We ran r²SCAN on Zr2VRh in P4/mmm and found that its plasma energy is 3.17 eV, its vF,rms is 2.77 ×10⁵ m/s, its interconnect figure of merit ρλ is 15.9 ×10⁻¹⁶ Ω m², its plasma frequency along the direction where it is lowest is 2.83 eV, its ħω_p (max) is 3.33 eV and its ρ × λ (best axis) is 14.0 ×10⁻¹⁶ Ω m².
When Mg7Ga2Al2 in C2/m is calculated with r²SCAN, the plasma energy is 5.82 eV, the vF,rms is 8.41 ×10⁵ m/s, the interconnect figure of merit ρλ is 13.1 ×10⁻¹⁶ Ω m², the plasma frequency along the direction where it is lowest is 5.38 eV, the ħω_p (max) is 6.25 eV and the ρ × λ (best axis) is 11.8 ×10⁻¹⁶ Ω m².
When Ti3CuAl2N in Fd-3m is calculated with r²SCAN, the plasma energy is 1.60 eV, the vF,rms is 1.34 ×10⁵ m/s and the interconnect figure of merit ρλ is 29.3 ×10⁻¹⁶ Ω m².
We ran r²SCAN on Pd8Si in I4/mmm and found that its plasma energy is 5.45 eV, its vF,rms is 3.74 ×10⁵ m/s, its interconnect figure of merit ρλ is 7.57 ×10⁻¹⁶ Ω m², its plasma frequency along the direction where it is lowest is 5.16 eV, its ħω_p (max) is 6.00 eV and its ρ × λ (best axis) is 6.40 ×10⁻¹⁶ Ω m².
We ran r²SCAN on MoCoB in Pnma and found that its plasma energy is 1.94 eV, its vF,rms is 2.50 ×10⁵ m/s, its interconnect figure of merit ρλ is 35.6 ×10⁻¹⁶ Ω m², its plasma frequency along the direction where it is lowest is 1.69 eV, its ħω_p (max) is 2.27 eV and its ρ × λ (best axis) is 26.3 ×10⁻¹⁶ Ω m².
We ran r²SCAN on Mg3Rh2Pt in P-3m1 and found that its plasma energy is 5.96 eV, its vF,rms is 7.45 ×10⁵ m/s, its interconnect figure of merit ρλ is 10.9 ×10⁻¹⁶ Ω m², its plasma frequency along the direction where it is lowest is 5.63 eV, its ħω_p (max) is 6.12 eV and its ρ × λ (best axis) is 10.4 ×10⁻¹⁶ Ω m².
When Zr4Fe in I4/m is calculated with r²SCAN, the plasma energy is 3.26 eV, the vF,rms is 2.73 ×10⁵ m/s, the interconnect figure of merit ρλ is 13.7 ×10⁻¹⁶ Ω m², the plasma frequency along the direction where it is lowest is 2.98 eV, the ħω_p (max) is 3.76 eV and the ρ × λ (best axis) is 10.6 ×10⁻¹⁶ Ω m².
We ran r²SCAN on Ag8GaAl2 in C2/m and found that its plasma energy is 6.99 eV, its vF,rms is 10.7 ×10⁵ m/s, its interconnect figure of merit ρλ is 11.2 ×10⁻¹⁶ Ω m², its plasma frequency along the direction where it is lowest is 6.87 eV, its ħω_p (max) is 7.17 eV and its ρ × λ (best axis) is 10.9 ×10⁻¹⁶ Ω m².
We ran r²SCAN on CeCrPO in P4/nmm and found that its plasma energy is 1.72 eV, its vF,rms is 1.58 ×10⁵ m/s, its interconnect figure of merit ρλ is 30.2 ×10⁻¹⁶ Ω m², its plasma frequency along the direction where it is lowest is 0.18 eV, its ħω_p (max) is 2.10 eV and its ρ × λ (best axis) is 20.2 ×10⁻¹⁶ Ω m².
We ran r²SCAN on YSc3Au4 in R-3m and found that its plasma energy is 4.12 eV, its vF,rms is 4.88 ×10⁵ m/s, its interconnect figure of merit ρλ is 15.0 ×10⁻¹⁶ Ω m², its plasma frequency along the direction where it is lowest is 4.05 eV, its ħω_p (max) is 4.15 eV and its ρ × λ (best axis) is 14.9 ×10⁻¹⁶ Ω m².
We ran r²SCAN on Ca2PdAl12 in P4/nbm and found that its plasma energy is 4.29 eV, its vF,rms is 7.00 ×10⁵ m/s, its interconnect figure of merit ρλ is 20.1 ×10⁻¹⁶ Ω m², its plasma frequency along the direction where it is lowest is 2.64 eV, its ħω_p (max) is 4.90 eV and its ρ × λ (best axis) is 15.7 ×10⁻¹⁶ Ω m².
We ran r²SCAN on Ca2Fe2C3 in C2/m and found that its plasma energy is 3.54 eV, its vF,rms is 4.36 ×10⁵ m/s, its interconnect figure of merit ρλ is 18.1 ×10⁻¹⁶ Ω m², its plasma frequency along the direction where it is lowest is 1.98 eV, its ħω_p (max) is 4.73 eV and its ρ × λ (best axis) is 11.4 ×10⁻¹⁶ Ω m².